Formula & Symmetry & System & Theory & Remark & Result \\
\hline
SrTaNO2 & I4cm & - & DFT-HSE06 & - & elastic modulus C44 112.8 GPa; ν_H 0.207; polycrystalline longitudinal elastic wave velocity v_l 5.944 km s⁻¹; polycrystalline transverse sound velocity 3.612 km s⁻¹; elastic-constant Debye temperature T_D 503.3 K \\
Sc3Co2Zn3 & #189 & neutral Zn-on-Sc antisite defect, 24-atom cell & DFT-r2SCAN & - & average outward breathing displacement of the defect's nearest neighbours -0.084 Å; largest displacement magnitude among host-lattice atoms 0.192 Å \\
LaIrAl6 & P4/mmm & Ge substituting for Al (9-fold site), 1 in 24 & r²SCAN+SOC & - & near-Fermi-level density of states (DOS, window half-width ≈ 0.4 eV) 0.309 states/eV per atom \\
Ir2RhPt12 & #87 & - & vdW-DF2 & - & average volume per atom 17.0 Å³ per atom \\
V12GeAs3 & #202 & - & DFT-PBEsol & - & formation enthalpy -0.48 eV atom⁻¹ \\
TaSi3C4 & #38 & Sc-on-Ta substitution, 1 in 4 & r²SCAN+SOC & doubtful: it includes the strain energy of another functional's geometry & energy of substitution -1.54 eV \\
ordered Cd0.75Zn0.25S & #6 & neutral vacant S site (site 3 of 8), 32-atom cell, from the pure elements & DFT-r2SCAN & - & formation energy 3.11 eV \\
CoNi2Au3Sn6 & C2/m & (100) surface, 19.0 Å film & DFT-HSE06 & doubtful: it includes the strain energy of another functional's geometry & surface energy per unit area 1.18 J m-2 \\
CaCuBi & F-43m & (110) surface, 11.6 Å film & SOGGA & doubtful & E_vac − E_F 3.34 eV \\
SrGa6 & #123 & neutral Sr self-interstitial, 28-atom cell & WC & - & near-Fermi-level density of states (DOS, window half-width ≈ 0.4 eV) 0.286 states/eV per atom \\
Ti2Co3Al2 & #160 & (11-20) facet, 5.5 Å film & DFT-r2SCAN & doubtful: the cells may differ in a second way, such as a distortion that only some of them made, so their differences needn't come from the stated change & near-Fermi-level density of states (DOS, window half-width ≈ 0.2 eV) 0.575 states/eV per atom \\
In6CPN & #2 & - & DFT-HSE06 & doubtful: it includes the strain energy of another functional's geometry & formation enthalpy 0.41 eV atom⁻¹ \\
MgPtPdAu & #47 & - & HISS & - & near-Fermi-level density of states (DOS, window half-width ≈ 0.4 eV) 0.332 states/eV per atom \\
Al3B3As4Sb2 & #156 & - & DFT (LDA) & doubtful: it includes the strain energy of another functional's geometry & formation enthalpy 0.13 eV atom⁻¹ \\
Ta4Pd & #69 & (010) facet, 9.0 Å film & DFT-PBEsol & - & E_vac − E_F 4.70 eV \\
Cs2SrZn2Se4 & #12 & - & MACE-MPA-0+D3(BJ) (machine-learned potential) & - & polycrystalline shear modulus in the Voigt-Reuss-Hill approximation 16.02 GPa; aggregate Young's modulus Y (VRH) 40.17 GPa; ν_H 0.254; polycrystalline longitudinal elastic wave velocity v_l 3.171 km s⁻¹; polycrystalline transverse sound velocity 1.821 km s⁻¹; elastic-constant Debye temperature T_D 192.6 K \\
VSn3S8 & #166 & Te-on-S substitution (next to 3 Sn), 1 in 16 & DFT-PBEsol & - & unit-cell parameter a 7.397 Å; lattice constant c 17.20 Å; average nearest-neighbor distance at the 3-coordinate dopant site 2.964 Å; relative change in volume per atom 2.343 % \\
Ti3S & Cmcm & P substituting for S, 1 in 6 & optB86b-vdW & doubtful: it includes the strain energy of another functional's geometry & energy of substitution 0.26 eV \\
Mo3VSe8 & #187 & Cr-on-Mo substitution (site 2 of 2), 1 in 9 & DFT-HSE06 & doubtful & net μ_spin per cell 3 Bohr magnetons; maximum atom-resolved spin moment 2.492 Bohr magnetons \\
Ti3Co2Ru2Al & #12 & - & DFT-PBEsol & - & average volume per atom 13.2 Å³ per atom \\
InGa3Al8As12 & Cm & - & DFT-HSE06 & - & hole eff. mass (directional harmonic avg.) 0.218 m_e \\
BaB6 & #221 & (110) facet, 9.0 Å film & DFT-r2SCAN & - & surface energy per unit area 2.76 J m-2 \\
ordered PtS0.5SeTe0.5 & #6 & Sb-on-Te substitution (site 2 of 2), 1 in 4 & r²SCAN+D3(BJ) & - & near-Fermi-level density of states (DOS, window half-width ≈ 0.4 eV) 0.206 states/eV per atom \\
TaPt2S3Se3 & #156 & neutral vacant Ta site, 36-atom cell, from the pure elements & DFT (LDA) & doubtful: it includes the strain energy of another functional's geometry & formation energy 3.38 eV \\
ScHf2ZrN4 & #10 & neutral Hf-on-Sc antisite defect, 32-atom cell & DFT-HSE06 & - & near-Fermi-level density of states (DOS, window half-width ≈ 0.4 eV) 0.249 states/eV per atom \\
La2Rh2In & #127 & (100) facet, 3.8 Å film & DFT-PBEsol & doubtful & E_vac − E_F 2.58 eV \\
RhNiSi2 & #99 & Ge-on-Si substitution (next to 4 Ni, 2 Rh and 4 Si), 1 in 16 & DFT-r2SCAN & - & near-Fermi-level density of states (DOS, window half-width ≈ 0.4 eV) 0.362 states/eV per atom \\
ordered Ga1.5Al0.5NAs & #8 & - & DFT-r2SCAN & - & near-Fermi-level density of states (DOS, window half-width ≈ 0.4 eV) 0.098 states/eV per atom \\
ordered Ba1.5Ca0.5CoNaN & #69 & - & DFT-r2SCAN & doubtful: the cell and its end members may not have kept one structure & enthalpy of mixing ΔH_mix from the P4/mmm end members Ba2CoNaN and Ca2CoNaN 32.48 meV atom⁻¹ \\
IrNi & #166 & (10-10) facet, 3.8 Å film & DFT-PBEsol & - & calculated bandgap energy 0.00 eV \\
NiFe & - & thin (110)-oriented layer, about 10 Å thick ({110} on the underlying cubic axes), with Mo for the outermost Fe & DFT-r2SCAN & doubtful & near-Fermi-level density of states (DOS, window half-width ≈ 0.2 eV) 0.944 states/eV per atom; degree of spin polarisation around E_F -43.43 %; maximum atom-resolved spin moment 3.071 Bohr magnetons \\
Hf2BTe & #166 & neutral Te-on-B antisite defect, 28-atom cell & DFT-r2SCAN & - & near-Fermi-level density of states (DOS, window half-width ≈ 0.4 eV) 0.316 states/eV per atom \\